| crystal | symmetry | system | method | remark | calculated bandgap [eV] |
|---|---|---|---|---|---|
| ordered Ga0.75Al0.25P0.5As0.5 | Amm2 | -2.4% [010] uniaxial strain | PBE | - | 0.95 |
| Y3Ga2AlN6 | Cm | - | PBE0@PBE | - | 3.46 |
| Pb3Zr3In2N2 | P-4m2 | - | PBEsol | - | 0.00 |
| CaGa4O7 | C2/c | - | PBE | - | 2.53 |
| Cs2YAuCl6 | Fm-3m | on the lattice of Rb2YAuCl6 | PBE0@PBE | - | 4.24 |
| TiSnS4 | P-3m1 | (0001)-plane biaxial strain: +2.4% | PBEsol0 | doubtful: the step to a band edge, which was taken from another method's bands, may not hold here | 1.61 |
| Sc3InAl2N6 | C2 | - | r²SCAN | - | 1.72 |
| AgBr | - | two-dimensional (2D) nanosheet | HSE06 | - | 3.09 |
| TiVO4 | I-4m2 | - | AM05 | - | 0.00 |
| CdZn3S3Se | R3m | +3% biaxial strain in the (0001) plane | GW (G0W0 from PBE) | - | 2.09 |
| BaCaTi2O6 | P4mm | +2% uniaxial strain along [110] | PBE | - | 1.66 |
| KBiZr2O6 | P4/mmm | - | mBJ | - | 3.24 |
| spinel MgGa2O4 | Fd-3m | - | PBE0@PBE | - | 6.02 |
| Zn2Sn3O8 | C2/m | - | PBE0@PBE | - | 3.95 |
| GeSc2Se2Te2 | Imm2 | +1% [010] uniaxial strain | PBE0 | - | 1.64 |
| BaPbH6 | R-3m | - | rSCAN | - | 0.21 |